Calculations on Cr2Pd3Pt3 (space group Pmmm, no. 47) with r²SCAN yield a logarithmic volume derivative of the magnetic moment of 0.63 and a bulk modulus (K) of 198 GPa.
With r²SCAN, we obtain for GdH2 (space group Fm-3m) a logarithmic volume derivative of the magnetic moment of 0.06 and a bulk modulus (K) of 80.2 GPa.
Calculations on Ca4MgNi3Si8O24 (space group C2, no. 5) with r2SCAN+U yield a logarithmic volume derivative of the magnetic moment of -0.01 and a bulk modulus (K) of 119 GPa.
Calculations on ordered FeGa0.5Al0.5 (space group P4/mmm, no. 123) with r²SCAN yield a logarithmic volume derivative of the magnetic moment of 0.80 and a bulk modulus (K) of 140 GPa.
With r²SCAN, we obtain for Hf4TaZn3 (space group P4/mmm) a logarithmic volume derivative of the magnetic moment of 5.34 and a bulk modulus (K) of 128 GPa.
Calculations on LaFe2Al9 (space group I41/amd, no. 141) with r²SCAN yield a logarithmic volume derivative of the magnetic moment of 5.38 and a bulk modulus (K) of 86.5 GPa.
Calculations on EuRu2Si2 (space group I4/mmm, no. 139) with r²SCAN yield a logarithmic volume derivative of the magnetic moment of -0.04 and a bulk modulus (K) of 107 GPa.
Calculations on Ni3Pt4Ga (space group I4/mmm, no. 139) with r²SCAN yield a logarithmic volume derivative of the magnetic moment of 0.87 and a bulk modulus (K) of 227 GPa.
Calculations on Mn2CoAl3 (space group P4/mmm, no. 123) with r²SCAN yield a logarithmic volume derivative of the magnetic moment of 2.02 and a bulk modulus (K) of 100 GPa.
With r²SCAN, we obtain for iron distannide (space group C2/m, no. 12) a logarithmic volume derivative of the magnetic moment of 0.63 and a bulk modulus (K) of 54.3 GPa.
Calculations on SrFeCoGe2 (space group I-4m2, no. 119) with r²SCAN yield a logarithmic volume derivative of the magnetic moment of 0.69 and a bulk modulus (K) of 64.6 GPa.
Calculations on Pt2CoAl (space group I4/mmm) with r²SCAN yield a logarithmic volume derivative of the magnetic moment of 0.52 and a bulk modulus (K) of 216 GPa.
With r²SCAN, we obtain for Co2MnAl (space group P4/mmm, no. 123) a logarithmic volume derivative of the magnetic moment of 0.51 and a bulk modulus (K) of 197 GPa.
With r²SCAN, we obtain for Cr6CN3 (space group P1, no. 1) a logarithmic volume derivative of the magnetic moment of 1.41 and a bulk modulus (K) of 157 GPa.
Calculations on Mn4RhS8 (space group C2/m) with r²SCAN yield a logarithmic volume derivative of the magnetic moment of 0.51 and a bulk modulus (K) of 56.4 GPa.
Calculations on NiRh4Pt4 (space group I4/mmm) with r²SCAN yield a logarithmic volume derivative of the magnetic moment of 3.21 and a bulk modulus (K) of 251 GPa.